{"formula": "La2CuTe", "sg": "#166", "case": "(10-14) facet", "xc": "r2SCAN", "surface formation energy [J/m2]": 0.55}
{"formula": "BaSnSeS", "sg": "P21/c", "case": "(210) surface", "xc": "r2SCAN+rVV10", "remark": "perhaps lowered by a distortion", "surface formation energy [J/m2]": 0.42}
{"formula": "Si5O4N4", "sg": "Pca21", "case": "(110) surface", "xc": "r2SCAN", "remark": "may be polar", "surface formation energy [J/m2]": 2.19}
{"formula": "Ni7In2GaN2", "sg": "#38", "case": "(011) facet, treated as non-magnetic", "xc": "r2SCAN", "surface formation energy [J/m2]": 1.25}
{"formula": "WCoB3", "sg": "Cmcm", "case": "(131) surface, no spin", "xc": "r2SCAN", "surface formation energy [J/m2]": 1.28}
{"formula": "KLa3Ga4", "sg": "#59", "case": "(001) facet", "xc": "r2SCAN+rVV10", "surface formation energy [J/m2]": 0.13}
{"formula": "Ti6Si8SbSe", "sg": "#44", "case": "(001) facet", "xc": "r2SCAN", "surface formation energy [J/m2]": 0.33}
{"formula": "MgP2O6", "sg": "#15", "case": "(001) facet", "xc": "r2SCAN", "surface formation energy [J/m2]": 0.97}
{"formula": "C15 ScNi2", "case": "(110) facet, treated as non-magnetic", "xc": "r2SCAN", "surface formation energy [J/m2]": 2.12}
{"formula": "ScAuPb", "sg": "#216", "case": "(110) facet", "xc": "r2SCAN", "surface formation energy [J/m2]": 1.16}
{"formula": "K2Ba6Ge4Te5", "sg": "#5", "case": "(132) facet", "xc": "r2SCAN+rVV10", "remark": "perhaps lowered by a distortion", "surface formation energy [J/m2]": 0.46}
{"formula": "W2MoCl6", "sg": "#64", "case": "(311) facet", "xc": "r2SCAN+rVV10", "surface formation energy [J/m2]": 0.23}
{"formula": "Zr3Re2OsSi2B", "sg": "#38", "case": "(120) facet", "xc": "r2SCAN", "surface formation energy [J/m2]": 2.73}
{"formula": "Ta4ReN3", "sg": "#38", "case": "(102) facet", "xc": "r2SCAN", "surface formation energy [J/m2]": 2.74}
{"formula": "Cr4ReB3", "sg": "#140", "case": "(001) facet", "xc": "r2SCAN", "surface formation energy [J/m2]": 2.76}
{"formula": "YHf2Re6", "sg": "#141", "case": "(110) facet", "xc": "r2SCAN", "surface formation energy [J/m2]": 2.89}